First-principles data

With HSE06 hybrid DFT, we obtain for SbO2F [P21/c] a total magnetic moment per atom of 0.00 Bohr magnetons per atom.
With r2SCAN meta-GGA, we obtain for Rb3Ag2H4I4F5 [P-42m] a total magnetic moment per atom of 0.00 Bohr magnetons per atom.
With r2SCAN+rVV10, we obtain for BaSnO [P4/nmm] a total magnetic moment per atom of 0.00 Bohr magnetons per atom.
Calculations on Ru3O3F8 [P4/mcc] with r2SCAN meta-GGA yield a total magnetic moment per atom of 0.00 Bohr magnetons per atom.
Calculations on Cs3Bi2(PO4)3 [C2/c] with r2SCAN meta-GGA yield a total magnetic moment per atom of 0.00 Bohr magnetons per atom.
Calculations on Ta5Ni13Pd2 [Pmmn] with r2SCAN meta-GGA yield a total magnetic moment per atom of 0.00 Bohr magnetons per atom.
With r2SCAN+rVV10, we obtain for InSiS3 [R-3] a total magnetic moment per atom of 0.00 Bohr magnetons per atom.
With r2SCAN meta-GGA, we obtain for Hf6N2Te [C2221] a total magnetic moment per atom of 0.00 Bohr magnetons per atom.
With r2SCAN meta-GGA, we obtain for CuGeAsTe [Pmn21] a total magnetic moment per atom of 0.00 Bohr magnetons per atom.
With r2SCAN meta-GGA, we obtain for Ca4SnAs4 [Cc] a total magnetic moment per atom of 0.00 Bohr magnetons per atom.
With r2SCAN meta-GGA, we obtain for NbGaAl2 [I-4m2] a total magnetic moment per atom of 0.00 Bohr magnetons per atom.
Calculations on CsAuTeS2 [C2/m] with r2SCAN+rVV10 yield a total magnetic moment per atom of 0.00 Bohr magnetons per atom.
With r2SCAN meta-GGA, we obtain for ZrIrP [Pnma] a total magnetic moment per atom of 0.00 Bohr magnetons per atom.
Calculations on CaZr8Mo4Sn3B20 [P-3m1] with r2SCAN meta-GGA yield a total magnetic moment per atom of 0.00 Bohr magnetons per atom.
Calculations on Hf2Zr5B4N4 [P63/mmc] with r2SCAN meta-GGA yield a total magnetic moment per atom of 0.00 Bohr magnetons per atom.
Calculations on Be3N2 [P63/mmc] with r2SCAN+rVV10 yield a total magnetic moment per atom of 0.00 Bohr magnetons per atom.